First-principles data

We ran r2SCAN on an In atom (bonded to 6 O; 3.96 Å from the defect) at interstitial H (charge -1; as H on metal; nearest metals Ga at 1.6 Å, Zn at 1.8 Å, Zn at 2.5 Å, Ga at 2.6 Å and Zn at 2.7 Å) in a-InGaZnO4 obtained at a quenching rate of 3 K ps⁻¹ (remark: not checked against measurements; a learned potential made the glass; usually not the lowest form at this charge; without the cell's charged background, about 0.2 eV higher per unit of positive charge; with the core hole its sign may differ) and found that its initial-state chemical shift of the In 1s binding energy from its mean in the defect-free film is -0.05 eV and its In 1s BE shift (initial state only, same atom, defective minus pristine) is -0.03 eV.